First-principles data

Cd<sub>3</sub>HgZn<sub>2</sub>S<sub>6</sub> [Cm] was studied in HSE06@PBE, where its calculated bandgap energy equals 1.88 eV.
Ba<sub>2</sub>ZrPbO<sub>6</sub> [P4/mmm] (under uniaxial strain of +1.5% in the [001] direction) was studied in DFT-PBE, where its calculated minimum direct energy gap equals 0.823 eV.
antiperovskite Gd<sub>3</sub>AlC (-0.5% (001) biaxial strain) was studied in DFT (LDA), where its calculated bandgap energy equals 0.00 eV.
Within DFT (LDA), TiMoSe<sub>2</sub>Te<sub>2</sub> [P-6m2] (+0.8% (0001) biaxial strain) is found to have a DOS near E<sub>F</sub> (about ±0.2 eV) of 0.470 states/eV per atom.